First-principles data

Compound  Space group  Case  Method  Result
ZrHf2Mg(110) slab  P4mm, #99  thickness t = 4.4 Å  GGA-PBEsol  density of states N(E) averaged over approximately E_F ± 0.2 eV 1.254 states/eV per atom
MoNb(100) slab  P4/nmm, #129  thickness t = 4.5 Å  vdW-DF3-opt2  work function φ 4.59 eV